According to r²SCAN+rVV10, the etch step (*Si)(*SiH)SiF2 + H2O(g) → (*SiH)SiF2(OH) + *SiH (H2O breaking the Si-Si back bond; once the site has reacted with 1 HF) on (110)-oriented silicon in which every top surface atom carries one H atom (in-plane cell area of 1.25 nm²) (remark: its k-points omit Γ, so the gap may be too wide) has a highest occupied orbital energy of the initial slab on the absolute vacuum scale of -5.50 eV and a LUMO level of the slab before the etch step (E$_{vac}$ = 0) of -3.45 eV. According to r²SCAN-D4//ωB97X-D3(BJ), gaseous ZrCl4(CO) (name: carbonyltetrachlorozirconium) (remark: not checked against measurements) has a vertical IP of 10.85 eV, an adiabatic ionization energy of 10.35 eV, a vertical electron affinity (VEA) of 1.31 eV, an EA_ad of 2.20 eV and an anion VDE of 2.81 eV. According to scalar-relativistic r²SCAN, a single gas-phase pair of neutral F and Tl atoms (lowest electronic state found, head-on collision, vs. center-of-mass energy) (remark: not checked against measurements; lacks spin-orbit coupling, which matters here) has a r$_{min}$(E = 1 eV) of 1.542 Å, a r$_{min}$(E = 3 eV) of 1.494 Å, a r$_{min}$(E = 10 eV) of 1.379 Å, a r$_{min}$(E = 30 eV) of 1.210 Å and a r$_{min}$(E = 100 eV) of 0.967 Å. At the DFT-PBEsol level, the Ti adatom on TiSi(100) (FeB-type, Si-terminated) (ideal bulk truncation, energetically most favorable termination) (remark: the same calculation in r2SCAN missed its lab check on pure metals' adatoms; a lower path may exist; uses lower magnetic states in which it wasn't relaxed; this ideal face wouldn't be stable in equilibrium) shows an E$_m$ (⊥ [010]) of 1.75 eV. According to scalar-relativistic r²SCAN, a single gas-phase pair of neutral Os and Bi atoms (interaction energy as a fraction of the bare internuclear repulsion, lowest state identified) (remark: not checked against measurements; lacks spin-orbit coupling, which matters here) has an interatomic screening function at 1.2 Å separation of 0.00208, an interatomic screening function at 1.3 Å separation of 0.00147, an interatomic screening function at 1.4 Å separation of 0.00103, an interatomic screening function at 1.5 Å separation of 0.000714, an interatomic screening function at 1.6 Å separation of 0.000487 and an interatomic screening function at 1.8 Å separation of 0.000181. According to CCSD(T)//ωB97X-D3(BJ), the gas-phase ligand exchange Co(CH2CHCH2)(CO)3 + Al(CH3)2Cl → CoCl(CO)3 + Al(CH2CHCH2)(CH3)2 (remark: not checked against measurements; a large T1 diagnostic) has an enthalpy of reaction at 298 K of 162.7 kJ/mol. According to ωB97M-V/C-PCM//B3LYP-D4 with no outer waters, the aqueous equilibrium [B(OH)4]⁻ + C3H4O4 ⇌ [B(C3H2O4)(OH)2]⁻ + 2 H2O (ligand, in any protonation state: malonate) (remark: not checked against measurements, and ωB97M-V/SMD's mean absolute error on binding constants is 8.1 log units) has a log_10 K (25 °C) of 14.0. At the rev-vdW-DF2 level, monolayer BN on a polar monolayer of α-In2Se3-type Ga2Se3 (√7×√7 on √3×√3 cells, rotated by 11°, the polar layer strained to fit, as the polar layer's dipole switches from away from BN to toward it) (remark: not checked against measurements) shows a ΔE of 0.49 meV Å⁻², a shift of the electrostatic potential in the vacuum above relative to that in the vacuum below of 2.107 V and a change in the average electrostatic potential at the BN atoms relative to that at the polar-layer atoms of 1.020 V. At the r²SCAN+rVV10 level, trichloro(cyclopentadienyl)hafnium adsorbed on clean TiN(100) surface (supercell area of 1.16 nm²) (remark: not checked against measurements) shows a ΔE$_{ads}$ for the molecularly adsorbed state (negative = stable) of -2.64 eV. At the DFT-HSE06 level, an O vacancy (charge +1; the missing O was bonded to 3 Ga; nearest metals Ga at 1.2 Å, Ga at 1.8 Å, Ga at 3.3 Å, Ga at 3.6 Å and Ga at 3.6 Å) in amorphous In-Ga-O with In:Ga = 1:5 (remark: not checked against measurements; a learned potential made the glass) shows a relative energy E$_{rel}$ (zero at the mean of the two neighboring charge states, positive for a never-stable form) of 0.56 eV. According to PBE0-D3(BJ)//ωB97X-D3(BJ), the gas-phase ion-pair formation e⁻ + PdCp(OH) → PdCp⁺ + OH⁻ + e⁻ (remark: not checked against measurements; a ground state's spin is unsure) has a reaction threshold energy from thermochemistry at 0 K of 7.95 eV. According to TASK, C on Si's site near the interface of nitrided SiO2 on 4H-SiC(11-20) (2.3 Å into the 4H-SiC from interface 2, at a site bonded to 3 C + 1 N) (remark: one site in one model; one charge is only metastable; the same calculation in HSE06 missed its lab check) has a thermodynamic transition level ε(+1/0) relative to the 4H-SiC valence band maximum of -0.53 eV and a thermodynamic transition level ε(-1/-2) relative to the 4H-SiC valence band maximum of 3.03 eV. According to PW6B95-D3(BJ)//ωB97X-D3(BJ), the addition reaction MoO$_2$Cl$_2$ + HCl → MoO(OH)Cl$_3$ in the gas phase (remark: not checked against measurements) has an enthalpy of reaction at 298 K of 5.1 kJ/mol. At the HSE06 on r²SCAN+rVV10 geometries level, C substituting for N at the 180° domain wall on (21$\bar{3}$0) in wurtzite AlN (IDB* kinked at intervals of 2½ cells, wall step carried by those kinks, +4% equibiaxial strain normal to P, charge -1, areal defect density on the wall of 1 per 83 Å²) (remark: not checked against measurements; uncorrected for its images' field, which can attract the wall) shows a migration barrier for the domain-wall step through the defect, easier direction of 0.499 eV, a ΔE‡ of the domain-wall step through the defect, harder direction of 0.501 eV, an overall activation energy for the domain wall to cross the defect, easier direction of 0.712 eV and an overall DW propagation barrier across the defect site (harder direction) of 0.723 eV. At the LAK on r²SCAN geometries level, an O atom (bonded to 2 Ga and 1 Zn at 1.86 to 2.03 Å) in amorphous InGaZnO4 of low density (4.75 g/cm³) (defect-free, quenched sample 3) (remark: such values missed their lab check; a learned potential made the glass) shows a NQCC C_Q for ¹⁷O of 5.38 MHz. According to rev-vdW-DF2, a substitutional Mo atom in the topmost atomic layer of the stepped Ir(211) surface has a Mo height above the topmost atoms of the clean surface of 0.01 Å, an off-site displacement of Mo of 0.05 Å, a Mo–Ir nearest-neighbour distance of 2.59 Å, a net Bader charge of Mo of 0.91 e and a maximum host-atom displacement Δr$_{max}$ of 0.05 Å. At the r²SCAN+rVV10 level, a free-standing (100) slab of tetragonal (P42/nmc) Hf$_{0.5}$Zr$_{0.5}$O$_2$ with 8 cation layers (indices for lattice parameters 3.6, 3.6 and 5.2 Å, cation planes alternately Hf and Zr, ε$_{biaxial}$ = -1.5%, pristine surfaces) (remark: not checked against measurements; the film left that phase as it relaxed, and what it became depends on the search) shows a mean cation–O bond length for 3-coordinate O at the surface of 2.13 Å and a mean Bader charge of 3-coordinate oxygen at the surface of -1.31 e. At the DFT-r2SCAN level, an In atom (neighbours O at 2.11, 2.13, 2.13, 2.19, 2.19 and 2.52 Å; nearest metal Zn at 3.09 Å; 3.36 Å from the defect) at interstitial H (charge 0; as H on metal; nearest metals Zn at 1.7 Å, In at 2.4 Å, Zn at 2.8 Å, In at 2.9 Å and Zn at 3.1 Å) in amorphous In-Zn oxide (In:Zn = 1:2) (remark: a learned potential made the glass; the structure isn't a minimum in HSE06; this form is never the stable one in HSE06) shows a s-projected atomic spin population (PAW sphere) of -0.001 electrons, a p-projected spin density integrated over the atomic PAW sphere of -0.001 electrons and a d contribution to the atomic spin moment inside the PAW sphere of 0.001 electrons. At the HSE06 ΔSCF on r²SCAN+rVV10 geometries level, an N atom (in C6H18HfN3; bonded to 2 C and Hf) of reacted Hf(NMe2)4 (split into C6H18HfN3 (on Hf and O) and C2H7N (with H from the slab, with no bond to the surface)) on surface-hydroxylated m-HfO$_2$($\bar{1}$11) (2.3 OH_t and 2.3 OH_br per nm²) (adsorbate coverage of 0.76 per nm²) (remark: its lab check passed, but had no case like this; other products may be lower) shows a N 1s core ionization energy (relative to the vacuum level of the surface with no adsorbate, calibrated using one experimental peak) of 402.63 eV. At the LAK on r²SCAN geometries level, a Zn atom (bonded to 4 O; 3.64 Å from the defect) at an O vacancy holding one H (charge -1; as H on metal; the missing O was bonded to 1 Ga and 2 Zn; nearest metals Ga at 1.9 Å, Zn at 2.0 Å, Zn at 2.5 Å, Zn at 3.5 Å and Zn at 3.6 Å) in amorphous In-Ga-Zn-O (In:Ga:Zn = 1:1:4) (remark: such values missed their lab check; a learned potential made the glass; metals trap two of the electrons, and in HSE06 such forms are almost never as stable as charge +1; includes a lasting rearrangement of the glass) shows a ⁶⁷Zn quadrupolar coupling constant C_Q of -9.8 MHz. According to PBE0-D3(BJ)//ωB97X-D3(BJ), the gas-phase dissociative ionization e⁻ + SnMe2(OH)2 → SnMe2(OH)⁺ + OH + 2 e⁻ (remark: not checked against measurements) has a reaction threshold energy from thermochemistry at 0 K of 10.51 eV. At the a collision-limit estimate on PBE0-D3(BJ) level, the gas-phase reaction Y(acnac)3 → Y(acnac)2 + acnac (acnac: 4-methylamino-3-penten-2-onato) (remark: not checked against measurements; the functionals disagree widely) shows a log10 of the upper-bound first-order rate constant (s⁻¹) in the high-pressure limit at 200 °C of -29.0, a log10 of the upper-bound first-order rate constant (s⁻¹) in the high-pressure limit at 300 °C of -20.2 and a log10 of the upper-bound first-order rate constant (s⁻¹) in the high-pressure limit at 400 °C of -14.0. According to DFT (LDA), the tetragonal polymorph of Hf$_{0.5}$Zr$_{0.5}$O$_2$ (P42/nmc) with silicon replacing 6.25% of the host cations (epitaxially strained to the (001) plane of the polar phase at +1% biaxial strain, in its own lowest-energy orientation, single Hf$_{15}$Zr$_{15}$Si$_2$O$_{64}$ SQS) (remark: the same calculation in r2SCAN+rVV10 missed its lab check; the tetragonal cell is distorted, and is tetragonal only on average) has an energy difference with respect to the film in the monoclinic phase of 17.1 meV per formula unit. According to optB88-vdW//rev-vdW-DF2, the reaction H2O* → OH* + H* on Si-terminated hexagonal MoSi2(10-11) (remark: the same calculation in rev-vdW-DF2 missed its lab check) has an activation barrier relative to the adsorbed reactant of 0.39 eV and an apparent activation energy relative to the gas-phase reactant of 0.01 eV. At the rev-vdW-DF2 level, Al/Co-terminated CoAl(110) with adsorbed Al(C$_2$H$_5$) (remark: this method missed its lab check) shows a formation energy relative to Al(s), CH$_4$(g) and H$_2$(g) of -0.19 eV. According to RPBE//r²SCAN+rVV10, the etch step (*O)TiF3 + HF(g) → *OH + TiF4(g) (HF breaking the last Ti-O back bond; once the site has reacted with 2 HF; Ti in place of the reacting Si atom; the site also has a dative bond to *OH) on hydroxylated (101) face of α-cristobalite (SiO$_2$) bearing 4.9 Q³ silanols per nm² (in-plane cell area of 1.63 nm²) (remark: r2SCAN+rVV10 missed its lab check on barriers; a better way to the gas may need less; a higher saddle may lie on the way) has an overall reaction barrier, taken as the greatest climb from any state to a later one on the energy profile including desorption of 1.11 eV. According to transition-state theory on r²SCAN+rVV10, tetrakis(dimethylamido)hafnium adsorbed on a full inhibitor layer of 1,2-ethanedithiol (bound by ethanedithiol → C2H4* + 2 S* + H2; 2.0 per nm²) on clean W(110) surface (supercell area of 1.48 nm²) (remark: not checked against measurements; the inhibitors move aside, over an unknown barrier; with estimated vibrations) has an activation energy for molecular desorption from the Arrhenius equation at 250 °C of 1.17 eV, a log10(A$_{des}$ / s⁻¹) for molecular desorption at 250 °C of 23.7, a log10 k$_{des}$ (k$_{des}$ in s⁻¹) for desorption of the intact molecule at 150 °C of 9.7 and a log10 k$_{des}$ (k$_{des}$ in s⁻¹) for desorption of the intact molecule at 250 °C of 12.4. At the transition-state theory with Eckart tunneling on ωB97M-V//ωB97X-D3(BJ) level, the gas-phase abstraction Ru(CH2CHCHCH2)(PhEt) + CH3 → Ru(cyclo[C(CHCH3)CHCHCHCHCH])(CH2CHCHCH2) + CH4 (PhEt: ethylbenzene) (remark: not checked against measurements) shows a log10 of the reaction efficiency k/k$_{coll}$ at 100 °C in the high-pressure limit of -8.9, a log10 of the reaction efficiency k/k$_{coll}$ at 200 °C in the high-pressure limit of -8.0, a log10 of the reaction efficiency k/k$_{coll}$ at 300 °C in the high-pressure limit of -7.4 and a log10 of the reaction efficiency k/k$_{coll}$ at 400 °C in the high-pressure limit of -6.9. According to ωB97M-V/C-PCM//B3LYP-D4, Ge-Ge bond breaking by H$_3$PO$_4$ in aqueous germanium etching (cluster model Ge(GeH$_3$)(OH)$_2$-GeH$_3$) (microsolvated by 3 extra waters, 1 mol/L etchant, associative route) (remark: this method missed its lab check; the change with temperature is unreliable; ωB97M-V's barriers for Ge and SiGe are far above those from measured etch rates) has a log10(k$_{Eyring}$/s⁻¹) per bond at 80 °C with 1 mol/L etchant of -10.4 and a log10(k$_{Eyring}$/s⁻¹) per bond at 160 °C with 1 mol/L etchant of -8.3. According to rev-vdW-DF2//r²SCAN+rVV10, the reaction As2(g) → As2* (adsorption of a growth species) on clean GaAs (111)A substrate with the (2×2) surface structure (surface supercell of 1.66 nm²) (remark: not checked against measurements; includes a rearrangement of the surface) has an adsorption energy (negative values indicate binding) of -0.91 eV. According to r²SCAN+rVV10, the reaction N-H* + MoCl5 → N-MoCl4* + HCl on amorphous Si$_2$N$_2$O (1.7 NH$_2$/nm², 3.4 OH/nm², 3.4 NH/nm²) (supercell area of 1.18 nm²) (remark: this method missed its lab check on barriers; includes a surface proton's move; its edge-sharing tetrahedra may be unusually reactive; one patch of a glass that a learned potential made; the slab has a lower form) has an activation energy from the adsorbed state of 0.91 eV. At the transition-state theory with Eckart tunneling on ωB97M-V//ωB97X-D3(BJ) level, the addition reaction VOCl$_3$ + NH$_3$ → V(NH$_2$)(OH)Cl$_3$ in the gas phase (remark: not checked against measurements; may be far slower at low pressure) shows a log10(k$_∞$/cm³ molecule⁻¹ s⁻¹) at 100 °C of -38.1, a log10(k$_∞$/cm³ molecule⁻¹ s⁻¹) at 200 °C of -33.0, a log10(k$_∞$/cm³ molecule⁻¹ s⁻¹) at 300 °C of -29.6 and a log10(k$_∞$/cm³ molecule⁻¹ s⁻¹) at 400 °C of -27.1.